First-principles data

Si(110), with one H on each top Si atom versus methylated amorphous SiO2 (a model of SiOCH), with 2.8 Si-CH3 and 1.4 OH per nm², initial uptake of tricarbonyl(2,3-dimethylbutadiene)ruthenium with no inhibitor, partial pressure of the precursor: 10 Pa | transition-state theory on r²SCAN+rVV10 (no better than guessing on published processes) (remark: this method missed its lab check on sticking probabilities; first steps on ideal surfaces, not a film's selectivity; one patch of a glass that a learned potential made; the limits are for a further step that takes 1 s or no time; the slab may have a lower form; this approach missed its lab check on selectivity; uptake on SiOCH may be too low) | lower bound of log₁₀(r_A/r_B) with A = H-terminated Si(110) and B = SiOCH at 150 °C: -6.0 | lower bound of log₁₀(r_A/r_B) with A = H-terminated Si(110) and B = SiOCH at 250 °C: -4.5 | lower bound of log₁₀(r_A/r_B) with A = H-terminated Si(110) and B = SiOCH at 350 °C: -3.4 | upper limit of log10 of the uptake rate on H-terminated Si(110) over that on SiOCH at 150 °C: -4.1 | upper limit of log10 of the uptake rate on H-terminated Si(110) over that on SiOCH at 250 °C: -1.3 | upper limit of log10 of the uptake rate on H-terminated Si(110) over that on SiOCH at 350 °C: 0.5